DFT results

CsK2OsO4(100) surface (I-4m2, No. 119), 6.4 Å thick film | DFT-PBEsol | magnetic moment: 0.12 μB/atom
BaMnFeP2(100) surface (I-4m2, No. 119), 3.8 Å thick film | DFT-HSE06 | magnetic moment: 1.40 μB/atom
Ir3Co, (100) slab, ~8 Å thick | DFT-PBEsol (remark: doubtful) | magnetic moment: 0.46 μB/atom
CrRu3(100) surface (Imm2, No. 44), 6.7 Å thick film | r2SCAN+rVV10 (remark: doubtful) | magnetic moment: 0.30 μB/atom
fluorite-type NpH2(111) surface, 11.8 Å thick film | rVV10 (remark: not the ground state) | magnetic moment: 1.33 μB/atom
RhCoPt2 (R-3m), (11-20) surface, 6.7 Å film | HSEsol | magnetic moment: 1.12 μB/atom
ScMn2Al4 (I4/mmm, No. 139) | DFT-PBEsol | magnetic moment: 0.46 μB/atom
MnCoZn2 (Pmmm) | BEEF-vdW | magnetic moment: 1.06 μB/atom
NpAu2Si2(100) surface (I4/mmm, No. 139), 4.2 Å thick film | DFT-PBEsol | magnetic moment: 0.81 μB/atom
Eu2CN2Cl2(010) surface (C2/m, No. 12), 10.3 Å thick film | HSE12 | magnetic moment: 2.00 μB/atom
Co5NiGa6 (Cmmm, No. 65) | SOGGA | magnetic moment: 0.14 μB/atom
CoFe2Se4(010) surface (C2/m, No. 12), 6.9 Å thick film | BEEF-vdW | magnetic moment: 0.43 μB/atom
VCrGe2O8 (Imm2, No. 44) | DFT-r2SCAN | magnetic moment: 0.25 μB/atom
PrCoGe3(100) surface (I4mm, No. 107), 4.2 Å thick film | SOGGA (remark: doubtful) | magnetic moment: 0.31 μB/atom
Ti2VSe6 (C2/m), sheet, 1 layer | optB88-vdW | magnetic moment: 0.14 μB/atom
V2FePt3(010) surface (Cmmm, No. 65), 11.3 Å thick film | DFT-PBEsol (remark: not the ground state; doubtful) | magnetic moment: 0.10 μB/atom
monoclinic CeNbO4 | DFT-PBEsol | magnetic moment: 0.17 μB/atom
Ni2Cu(001) surface (C2/c, No. 15), 6.1 Å thick film | r2SCAN+rVV10 | magnetic moment: 0.46 μB/atom
Ti3Fe4Ga(110) surface (P4/mmm, No. 123), 4.1 Å thick film | DFT-PBEsol (remark: doubtful) | magnetic moment: 0.51 μB/atom
MgNi3F8 (R-3m, No. 166), two-dimensional (2D) nanosheet, 2L | HSE03 | magnetic moment: 0.50 μB/atom
Mn2Pt5Zn, (100) slab, t_film ≈ 8 Å, surface ∥ parent {110}_cubic, outermost Mn → Fe | BEEF-vdW | magnetic moment: 1.08 μB/atom
Hf4CoAg(110) surface (P4/mmm, No. 123), 6.7 Å thick film | DFT-PBEsol | magnetic moment: 0.00 μB/atom
YVGe(100) surface (P4/nmm, No. 129), 3.9 Å thick film | DFT (LDA) | magnetic moment: 0.15 μB/atom
DyAgSi (P-62m) | DFT-HSE06 | magnetic moment: 1.68 μB/atom